DFT results

InCu4Tb [F-43m] | DFT-r2SCAN | occupation n_5d per Tb atom 2.5 | barycentre of the filled part of the Tb 5d band referenced to the Fermi energy -3.11 eV | occupation n_3d per Cu atom 9.7 | barycentre of the filled part of the Cu 3d band referenced to the Fermi energy -3.19 eV | occupation n_5s per In atom 1.2 | barycentre of the filled part of the In 5s band referenced to the Fermi energy -6.26 eV